Computed values

Ag2GeO3 (P212121) / DD-r2SCANH with spin-orbit coupling / Eg^dir − Eg (DD-r2SCANH) 0.02 eV
Sr7Al4O12Te (P4/mmm) / DD-r2SCANH with spin-orbit coupling / Eg^dir − Eg (DD-r2SCANH) 0.12 eV
ScSbO3 (R3m) / DD-r2SCANH with spin-orbit coupling / Eg^dir − Eg (DD-r2SCANH) 0.07 eV
rutile TiO2 (P42/mnm) / DD-r2SCANH / Eg^dir − Eg (DD-r2SCANH) 0.00 eV
Sc2O2Te (P21/m) / DD-r2SCANH with spin-orbit coupling / Eg^dir − Eg (DD-r2SCANH) 0.58 eV
CsPaS3 (Pm-3m) / DD-r2SCANH with spin-orbit coupling / Eg^dir − Eg (DD-r2SCANH) 0.00 eV
Cu2BeSiSe2S2 (Pc) / DD-r2SCANH with spin-orbit coupling / Eg^dir − Eg (DD-r2SCANH) 0.08 eV
K2MgTiO4 (Pca21) / DD-r2SCANH / Eg^dir − Eg (DD-r2SCANH) 0.00 eV
HgCd3TeSe3 (R3m) / DD-r2SCANH with spin-orbit coupling / Eg^dir − Eg (DD-r2SCANH) 0.00 eV
Si7C7H9 (C2/m) / DD-r2SCANH / Eg^dir − Eg (DD-r2SCANH) 0.00 eV
MgSc2Te4 (R-3m) / DD-r2SCANH with spin-orbit coupling / Eg^dir − Eg (DD-r2SCANH) 0.62 eV
La2Ti3O9 (I4/mcm) / DD-r2SCANH with spin-orbit coupling / Eg^dir − Eg (DD-r2SCANH) 0.00 eV
sulvanite-type copper tantalum sulfide / DD-r2SCANH with spin-orbit coupling / Eg^dir − Eg (DD-r2SCANH) 0.53 eV
Ag2In2SF6 (Fd-3m) / DD-r2SCANH with spin-orbit coupling / Eg^dir − Eg (DD-r2SCANH) 0.00 eV
Cd2ScTaO6 (P21/c) / DD-r2SCANH with spin-orbit coupling / Eg^dir − Eg (DD-r2SCANH) 0.00 eV
K4LiMg2GaAs4 (I-42m) / DD-r2SCANH with spin-orbit coupling / Eg^dir − Eg (DD-r2SCANH) 0.04 eV
Zn3BN3 (P63/mmc) / DD-r2SCANH with spin-orbit coupling / Eg^dir − Eg (DD-r2SCANH) 0.00 eV
enargite-type copper thiophosphate / DD-r2SCANH with spin-orbit coupling / Eg^dir − Eg (DD-r2SCANH) 0.12 eV
TlSr2Nb3O10 (P4/mmm) / DD-r2SCANH with spin-orbit coupling / Eg^dir − Eg (DD-r2SCANH) 0.49 eV
CdZnTe2 (I-42d) / DD-r2SCANH with spin-orbit coupling / Eg^dir − Eg (DD-r2SCANH) 0.00 eV
PbTiTeO6 (P312) / DD-r2SCANH with spin-orbit coupling / Eg^dir − Eg (DD-r2SCANH) 0.00 eV
Tl2WO6 (P321) / DD-r2SCANH with spin-orbit coupling / Eg^dir − Eg (DD-r2SCANH) 0.00 eV
InSnAsO6 (P-31c) / DD-r2SCANH with spin-orbit coupling / Eg^dir − Eg (DD-r2SCANH) 0.13 eV
T2-MgAl2C2 (P-3m1) / DD-r2SCANH / Eg^dir − Eg (DD-r2SCANH) 1.34 eV
ZnBe3Te4 (P3m1) / DD-r2SCANH with spin-orbit coupling / Eg^dir − Eg (DD-r2SCANH) 0.45 eV
CsKNa2Li12Si4O16 (I4/m) / DD-r2SCANH with spin-orbit coupling / Eg^dir − Eg (DD-r2SCANH) 0.07 eV
CuSi2N3 (Cc) / DD-r2SCANH with spin-orbit coupling / Eg^dir − Eg (DD-r2SCANH) 0.05 eV
tantalum pentoxide (I-4) / DD-r2SCANH with spin-orbit coupling / Eg^dir − Eg (DD-r2SCANH) 0.06 eV
calcio-olivine (dicalcium silicate) / DD-r2SCANH / Eg^dir − Eg (DD-r2SCANH) 0.13 eV
Si3O3N2 (Cmc21) / DD-r2SCANH / Eg^dir − Eg (DD-r2SCANH) 0.06 eV
ZnGe(BO3)2 (R-3) / DD-r2SCANH with spin-orbit coupling / Eg^dir − Eg (DD-r2SCANH) 0.12 eV
Ge2SiO6 (P42/mnm) / DD-r2SCANH with spin-orbit coupling / Eg^dir − Eg (DD-r2SCANH) 0.00 eV